Computed values

Calculations on Ti4Sn2CN in P-3m1, No. 164 with r²SCAN yield a L* (CIELAB colour) of 76, an a* (CIELAB colour) of -1, a CIELAB b* of 4 and a CIELAB chroma C* of 4.

Calculations on NiS3O9 in Cc, No. 9 with r2SCAN+U yield a ratio of bulk modulus to shear modulus of 1.99, a longitudinal sound velocity of 4.30 km s⁻¹, a S-wave velocity VS of 2.36 km s⁻¹, an average speed of sound of 2.63 km s⁻¹, a Debye temperature of 325 K and a κph,min of 0.87 W/(m K).

With r²SCAN, we obtain for Ni3Pt in Cmmm, No. 65 a dNN(Ni–Ni) of 2.43 Å and a shortest Ni–Pt distance of 2.54 Å.

With r2SCAN+U, we obtain for NdMn2O5 in Pbam an electron effective mass of 5.60 mₑ.

With r2SCAN+U, we obtain for CsCeMnO3 in Cmcm, No. 63 an average Bader volume per Cs atom of 36.6 Å^3, an average Bader volume per Ce atom of 19.0 Å^3, an average Bader volume per Mn atom of 11.9 Å^3 and an average Bader volume per O atom of 18.1 Å^3.

With r²SCAN, we obtain for YbGa4Ge2 in I4cm, No. 108 a density of 7.18 g/cm3.

With r2SCAN+U, we obtain for CsLiNpCl6 in P-31c, No. 163 a number of 5p electrons per cesium atom in filled states of 6.0, a cesium 5p band centre (filled states only, valence band top at zero) of -6.20 eV, a number of 6d electrons per neptunium atom in filled states of 2.1, a number of 5f electrons per neptunium atom in filled states of 3.8, a neptunium 5f band centre (filled states only, valence band top at zero) of -0.68 eV and a number of 3p electrons per chlorine atom in filled states of 5.4.

Calculations on Cr3TeI6Cl in P3m1, No. 156 with r2SCAN+U+rVV10 yield a VB1–VB2 splitting in the spin channel of the VBM of 0.00 eV.

With r²SCAN, we obtain for BaIrZn3 in Pm-3m a density of states at the Fermi level of 0.50 per eV per atom.

Calculations on SrYAuTeSe2 in Cmcm, No. 63 with r2SCAN+rVV10 yield a number of 4d electrons per yttrium atom in filled states of 1.9, a number of 5d electrons per gold atom in filled states of 9.7, a gold 5d band centre (filled states only, valence band top at zero) of -4.45 eV, a number of 5s electrons per tellurium atom in filled states of 1.8, a tellurium 5s band centre (filled states only, valence band top at zero) of -11.48 eV and a number of 5p electrons per tellurium atom in filled states of 4.8.

With r²SCAN, we obtain for AcAm3N4 in Cmmm, No. 65 an Ac local moment of 0.06 μB.

With r²SCAN, we obtain for Sc5Ga2Sn in I4/mcm a logarithmic derivative of the magnetic moment with respect to volume of 0.66 and a B of 75.4 GPa.